DFT results

formula & space group & method & formation enthalpy [eV/atom] \\
\hline
La5Cu2Ge & I4/mcm & DFT-r2SCAN & -0.33 \\
RuLa$_2$BaO$_7$ & P2$_1$/c, #14 & DFT-r2SCAN & -2.71 \\
U$_2$BaRb$_2$O$_7$ & I4/mmm, #139 & r2SCAN+U & -3.16 \\
InCu$_4$Pd$_{15}$ & P4/mmm, #123 & DFT-r2SCAN & -0.14 \\
CaFe6Ga6 & Immm & DFT-r2SCAN & -0.20 \\
PtRhLa$_2$Si$_4$ & Amm2, #38 & DFT-r2SCAN & -0.97 \\
KCaCd2F8 & Pmmm & DFT-r2SCAN & -2.77 \\
InLiKF$_5$ & C2/c, #15 & DFT-r2SCAN & -2.99 \\
Pt$_3$Pd$_3$Mn$_2$ & Pmmm, #47 & DFT-r2SCAN & -0.44 \\
Ir$_5$Hf$_4$Mg & P4/mmm, #123 & DFT-r2SCAN & -0.92 \\
InMg$_2$SrSi & I4mm, #107 & DFT-r2SCAN & -0.39 \\
PtRhLa$_4$ & C2/c, #15 & DFT-r2SCAN & -0.71 \\
Mg6ZnAl & P-6m2 & DFT-r2SCAN & -0.01 \\
SrPt2Al & Pnma & DFT-r2SCAN & -1.01 \\
C$_{18}$H$_{12}$Br$_2$S$_4$ & P2$_1$/c, #14 & r2SCAN+rVV10 & 0.07 \\
TlSnS$_2$O$_8$ & R$\bar{3}$, #148 & DFT-r2SCAN & -1.39 \\